Calculations on SSc₂Se₂ (space group Immm) with MACE-MPA-0 (machine-learned potential) (remark: without LO-TO splitting) yield a highest-frequency Γ mode without LO–TO splitting of 263 cm-1.
Calculations on F₆FeIn (space group R3̄) with r2SCAN (remark: not the ground state) yield an effective mass of electrons of 4.49 m₀.
With HSEsol+SOC, we obtain for WZr₃ (space group Pm3̄n) a calculated band-gap energy of 0.00 eV.
With PET-OMAD-S (machine-learned potential), we obtain for GaAl2As2Sb (space group Imm2) a formation energy from the elements of -0.29 eV/atom.
With SCAN, we obtain for AsGa₃InP₃ (space group Amm2) (uniaxial strain ε = -1% along [001]) a calculated minimum direct energy gap of 1.153 eV.
Calculations on CsNaMoCl6 (space group P312) (-1.2% biaxial strain in the (0001) plane) with r2SCAN yield a net magnetic moment μ of 0.22 μ_B/atom.
With r2SCAN+rVV10, we obtain for Pt₂RhSn (space group P4/mmm) a formation energy from the elements of -0.41 eV/atom.
Calculations on BrCsF₂ (space group Pnnm) ((010)-plane biaxial strain: +1.5%) with r2SCAN yield a calculated minimum direct energy gap of 4.024 eV.
With r2SCAN, we obtain for CdHf₄Rh (space group P4/mmm) a c-axis resistivity–mean free path product of 32.45 10⁻¹⁶ Ω m².
Calculations on CrCo2Al (space group Fm-3m) (+1% biaxial strain in the (001) plane) with optB88-vdW yield an average volume per atom of 11.6 Å3/atom.
Calculations on CuAu-ordered AlGaN₂ with LDA (remark: doubtful: it includes the strain energy of another functional's geometry) yield a formation energy referenced to the F4̄3m phases of AlN and GaN of 0.886 meV/atom.
With PET-OMAD-S (machine-learned potential), we obtain for CdInPSe (space group R3m) an incompressibility of 57 GPa.
With r2SCAN, we obtain for Ca3Cd2Al (space group P4/mmm) a density of states within about 0.4 eV of the Fermi energy of 0.533 states/eV per atom and a max. Γ phonon freq. (computed cell) of 214.2 cm-1.
With HSE06, we obtain for LuPt (space group Cmcm) (keeping the YPt lattice) a density of states within about 0.2 eV of the Fermi energy of 0.514 states/eV per atom and an average Fermi velocity of 6.107 10⁵ m/s.
With MACE-MPA-0 (machine-learned potential), we obtain for Ag₂Cs₂HfSe₄ (space group C222) an average volume per atom of 33.3 Å3/atom.
With vdW-DF-cx, we obtain for GaInSb₆Y₄ (space group Cm) (remark: doubtful: it includes the strain energy of another functional's geometry) a formation energy from the elements of -0.48 eV/atom.
With SevenNet-0 (machine-learned potential), we obtain for AlCo₂Ni₂ (space group C2/m) an incompressibility of 197 GPa.
Calculations on Al₃Ga₂N₅ (space group I4/mmm) (under 4 GPa) with PBEsol yield an average volume per atom of 8.6 Å3/atom.
With LDA, we obtain for IrNbZn (space group P6̄m2) (remark: without LO-TO splitting) a highest-frequency Γ mode without LO–TO splitting of 270 cm-1.
With r2SCAN+rVV10, we obtain for Cl₂FHgTl (space group P2₁/m) a lowest zone-centre optic mode frequency (negative when imaginary) of -28.65 cm-1.
With evGW@r2SCAN, we obtain for O₉Sr₃Ti₂Zr (space group P3̄m1) ((0001)-plane biaxial strain: +1.2%) a calculated band-gap energy of 4.65 eV.
With PET-OMAD-S (machine-learned potential), we obtain for Mg4Pd3In (space group P4/mmm) (remark: doubtful: it relaxed to a cell whose proportions differ from the given one's by over 8%) a Voigt–Reuss–Hill shear modulus of 28.89 GPa, an aggregate Young's modulus Y (VRH) of 77.54 GPa, a stiffness matrix element C11 of 124.5 GPa, a stiffness matrix element C12 of 46.71 GPa, a stiffness matrix element C13 of 76.74 GPa and a stiffness matrix element C33 of 87.23 GPa.
With WC, we obtain for AlGa₂In (space group P4/mmm) a formation energy from the elements of 0.07 eV/atom.
With PET-OMAD-S (machine-learned potential), we obtain for GeMg₂P₄Sn (space group I4̄) a formation energy from the elements of -0.29 eV/atom.
Calculations on AlAs₂In₃PSb (space group Cm) with r2SCAN (remark: without LO-TO splitting) yield a highest-frequency Γ mode without LO–TO splitting of 362 cm-1.
Calculations on PdNi2Al (space group P4/mmm) (-1% uniaxial strain along [001]) with HSE06 yield a calculated band-gap energy of 0.00 eV.
Calculations on Ag₂AsS₄Zn (space group I4̄2m) with rev-vdW-DF2 (remark: doubtful: it includes the strain energy of another functional's geometry) yield a formation energy from the elements of -0.24 eV/atom.
With LDA, we obtain for HfMgZn (space group I4mm) a density of states within about 0.2 eV of the Fermi energy of 0.591 states/eV per atom and an average Fermi velocity of 4.566 10⁵ m/s.
Calculations on Mg₂P₂Sr (space group P3̄m1) (+2.4% strain along the [0001] axis, no transverse cell relaxation) with N12-SX yield a calculated minimum direct energy gap of 2.971 eV, an E_strain of 4.324 meV/atom and a uniaxial stress (tension positive) of 2.589 GPa.
Calculations on BeBr₂Cl₂Cu₂ (space group Fmm2) with PBEsol+D3(BJ) yield a reciprocal of the direction-averaged inverse hole effective mass of 1.511 m₀.
With PET-OMAD-S+D3(BJ) (machine-learned potential), we obtain for CaK₂Te₂ (space group Ibam) an average volume per atom of 38.8 Å3/atom.
Calculations on In₃NaP₂Te₂ (space group P4̄m2) ((001)-plane biaxial strain: -2%) with HSE06 yield a calculated minimum direct energy gap of 1.242 eV, an E_strain of 5.200 meV/atom and an average in-plane normal stress (+ tensile, − compressive) of -1.361 GPa.